compound	symmetry	case	method	remark	result
α-quartz GeO2	P3121	La on Ge's site	DD-RSH-CAM	this charge state isn't settled	La–O nearest-neighbour bond length for charge -1 2.21 Å; distance of the La atom from the lattice site, charge -1 0.31 Å
NiAl	Pm-3m	Ar on Ni's site	RPBE	not checked against measurements	formation energy above that of the most favorable Ar site, at the Ni-rich extreme where the formation energy of a native defect falls to zero 1.04 eV; formation energy above that of the most favorable Ar site, at the Al-rich extreme where the formation energy of a native defect falls to zero 0.00 eV; relative formation energy of Ar (most stable site = 0) at chemical potentials midway between the two limits 0.13 eV
B2 TiOs	Pm-3m	-	r2SCAN + Boltzmann transport with electron-phonon scattering	this method missed its lab check	resistivity due to electron-phonon scattering at 295 K 4.26 uOhm cm; λ_mfp at 295 K, from ρλ/ρe-ph 51.5 nm
InN	P63mc	Sc on In's site at the I1 stacking fault on (0001), charge 0	r²SCAN	not checked against measurements	segregation energy at the site closest to the fault plane (negative = bound) 0.018 eV; E_seg at the most stable site near the fault, negative for binding 0.001 eV; change in fault energy per 1% of sites, estimated for a dilute random solid solution 0.7 mJ/m²
elemental silicon (Si)	-	Sn_Si-S_Si pair, net spin 1 μB at charge +1 and 0 μB at charge 0	r2SCAN + one-dimensional multiphonon theory with HSE06 coupling	other routes probably dominate; such values missed their lab check badly, and real capture can be far faster	direct nonradiative multiphonon electron capture cross section at room temperature, initial charge state +1 1.5e-15 cm²
amorphous In-Ga oxide (In:Ga = 3:1)	-	O atom (bonded to 4 In; 3.62 Å from the defect) at an O vacancy holding two H (charge 0; as two H on metals; the missing O was bonded to 2 In and 2 Ga; nearest metals Ga at 2.1 Å, In at 2.1 Å, Ga at 2.2 Å, In at 2.5 Å and Ga at 3.3 Å)	r²SCAN	not checked against measurements; a learned potential made the glass; with the core hole its sign may differ	initial-state oxygen 1s core-electron binding energy minus its mean value in the film without defects -0.02 eV; initial-state O 1s core-level shift (CLS) from the same atom's binding energy in the pristine structure -0.01 eV
breaking of the Si-N bond by F⁻(aq) in silicon nitride modeled as the cluster Si(OH)3-NHSiH3	-	1 further explicit water, etchant at 1 mol/L, associative path	ωB97M-V/C-PCM//B3LYP-D4	this method missed its lab check; with so few waters the separated reactants lie too high, so the etchant seems too reactive	Gibbs free energy of the reactant complex relative to the separated reactants at 25 °C -17.0 kJ/mol; activation free energy from the separated reactants to the first transition state (Si–F bond formation) at 25 °C 3.2 kJ/mol; ΔG for forming the first intermediate, an adduct, from the separate reactants at 25 °C -11.9 kJ/mol; G(INT2, adduct) − G(separated reactants) at 25 °C 41.2 kJ/mol; ΔG of the product complex vs. separated reactants (25 °C) -22.0 kJ/mol
layered Ruddlesden-Popper perovskite Ca3Sn2O7	-	stress-free	GGA-PBEsol	not checked against measurements	energy relative to 2 perovskite CaSnO3 + 1 rock-salt CaO 73.6 meV per formula unit
SiO2 (amorphous, 4.1 surface OH per nm²)	-	surface O atom (bonded to Si; accepting an H bond from N, accepting an H bond from O; 0.4 Å below the adsorbate-free surface's top heavy atom) beside reacted SiMe3(NEt2) (turned into C7H20NSi (with H from the slab, with no bond to the surface)), coverage 0.69 per nm²	r2SCAN ΔSCF on r2SCAN+rVV10 geometries	its lab check passed, but had no case like this; one small patch, and a learned potential made the glass; the surface is metastable, as it has a lower form; other products may be lower	O 1s XPS binding energy referred to the vacuum level of the surface before adsorption and calibrated to a single measured peak 535.85 eV; ΔBE(O 1s) vs. the substrate peak -2.35 eV; initial-state contribution to the substrate-referenced oxygen 1s binding-energy shift -1.86 eV; final-state contribution to the O 1s core-level shift relative to the substrate peak -0.49 eV
β-Si3N4(0001) surface with 6.0 OH groups and 6.0 NH groups per nm²	-	etch step (*N)2(*NH)SiF + H2O(g) → (*N)2SiF(OH)···*NH2 (H2O adding across the Si-N back bond (to *NH)), 1.50 nm² cell	transition-state theory on rev-vdW-DF2//r2SCAN+rVV10	r2SCAN+rVV10 missed its lab check on barriers; the surface is metastable, as it has a lower form	log10 of the rate of passage through the TS in s⁻¹ per free site from the gas-phase reactant at 1 Torr and 25 °C -18.8; log10 of the rate of passage through the TS in s⁻¹ per free site from the gas-phase reactant at 1 Torr and 250 °C -9.9; log10 of the rate of passage through the TS in s⁻¹ per free site from the gas-phase reactant at 1 Torr and 600 °C -5.1; log₁₀ of the surface reaction rate constant k (s⁻¹) from the adsorbed state at 25 °C -16.3; log₁₀ of the surface reaction rate constant k (s⁻¹) from the adsorbed state at 250 °C -4.1; log₁₀ of the surface reaction rate constant k (s⁻¹) from the adsorbed state at 600 °C 2.4
Ru at the Σ17 (530)[001] symmetrical tilt grain boundary in body-centred cubic Mo	-	one solute atom per 0.87 nm²	GGA-PBEsol	only its sign in r2SCAN was checked against measurements	Δ(2γ_int) per solute atom in the Rice-Wang model, solute at its most stable site on either fracture surface (negative = embrittling) 0.20 eV
hexagonal close-packed osmium	-	averaged over orientations, single crystal with fully diffuse surfaces	r2SCAN + spin-orbit coupling + a Boltzmann size-effect model	not checked against measurements	resistivity of a 5 nm wide square wire at 295 K 20.6 uOhm cm; resistivity of a 10 nm wide square wire at 295 K 14.3 uOhm cm; resistivity of a 20 nm wide square wire at 295 K 11.2 uOhm cm; resistivity of a 50 nm wide square wire at 295 K 9.47 uOhm cm
Hf at the (10-11)[1-210] symmetric tilt grain boundary in hcp Ru	-	most stable site, one solute atom per 0.66 nm²	r²SCAN	-	shortest Hf-Ru distance from the solute 2.67 Å; Bader charge of the Hf solute 1.64 e; hafnium solute atomic volume from Voronoi analysis 15.0 Å³
a-InGaZnO (In:Ga:Zn = 2:1:1)	-	O atom (bonded to 2 In, 1 Ga and 1 Zn; 2.72 Å from the defect) at interstitial H (charge +1; as a hydroxyl; nearest metals Zn at 2.5 Å, In at 2.6 Å, In at 2.7 Å, In at 2.9 Å and In at 3.2 Å)	r²SCAN	such values missed their lab check; a learned potential made the glass	¹⁷O quadrupolar coupling constant C_Q -2.36 MHz; quadrupole asymmetry parameter η 0.85
carbon-doped oxide (SiCOH) with two CH3 for every three Si (amorphous Si27C18O45H54 model)	-	reaction Si-CH3 + H2 → Si-H + CH4 of one molecule with one Si-CH3 bond, at one 1.84 Å bond picked for a low transition state, with the attacked Si bonded to 3 O and 1 C, and the leaving C to 3 H and 1 Si at angles of 110°, 111° and 112° to the bond	PBE0-D3(BJ) on r2SCAN+rVV10 geometries	the glass is a bond-switching model	calculated band gap at Γ of the host cell before the molecule is added 7.88 eV; calculated Eg (supercell, Γ, pre-reaction complex) 7.92 eV; calculated gamma-point energy gap of the simulation cell at the TS geometry 6.32 eV; calculated zone-centre energy gap of the cell at the product geometry 7.92 eV
MoSi2	I4/mmm	free-standing 0.23 nm thick (110) film, 1 atomic layer	PBEsol on rescaled r2SCAN geometries	-	N(EF) 0.729 states/(eV atom)